Simulation summary

## tetragonal Ti₅In₂Sb(100) slab [I4/mmm, tetragonal], 10.4 Å film
PBEsol results
work function φ: 4.13 eV

## monoclinic Cu₂InGaSe₂Te₂(100) slab [C2, monoclinic], 14.7 Å film
SG4 results
electron affinity χ: 3.75 eV

## hexagonal SnGe₂C [P6̄m2, hexagonal], neutral V_Ge (next to 1 C), 32-atom cell, from the pure elements
PBEsol results
remark: doubtful
formation enthalpy: 1.55 eV

## rhombohedral La₂FeAlO₆ [R3̄, rhombohedral], neutral Hᵢ, 40-atom cell
PBEsol results
remark: not the ground state
total spin moment ms of the cell: 19 Bohr magnetons
largest local spin magnetic moment μ_spin: 3.790 Bohr magnetons

## orthorhombic Mn₅B₂Ge [Fmmm, orthorhombic], neutral B_Ge, 32-atom cell, from the pure elements
r²SCAN results
remark: doubtful: it includes the strain energy of another functional's geometry
formation enthalpy: -0.81 eV

## WMo₄S₄Se₆, As_S (site 4 of 4) in a sheet, 12.5% As
PBEsol results
remark: doubtful
work function φ: 5.63 eV

## cubic MgTiIrRh [F4̄3m, cubic]
r²SCAN results
DOS within ~0.4 eV of EF: 0.218 states/eV per atom

## bridgmanite (MgSiO3) [Pnma], Pt substituting for Mg, 1 in 8
PBEsol results
remark: doubtful
calculated largest Eg near the Fermi energy: 1.651 eV
experiment: undoped MgSiO3 (enstatite, Pbca): band gap = 8.8 eV (300 K, normal-incidence specular reflectance)

## monoclinic HfNb₃C₂N₂ [Cm, monoclinic]
HSE06 results
DOS within ~0.2 eV of EF: 0.302 states/eV per atom

## monoclinic SnC₂O₄ [C2/c, monoclinic], P_C, 1 in 12
PET-OMat-S (machine-learned potential) results
remark: doubtful: it includes the strain energy of another functional's geometry
substitution energy E_sub: -0.01 eV

## monoclinic K₅AuCl₄ [C2/m, monoclinic], Sr_K (next to 6 Cl), 1 in 25
r²SCAN results
remark: doubtful
total spin moment ms of the cell: 0.497 Bohr magnetons
largest local spin magnetic moment μ_spin: 0.018 Bohr magnetons

## YAu2Si2 [I4/mmm]
LAK results
DOS within ~0.4 eV of EF: 0.231 states/eV per atom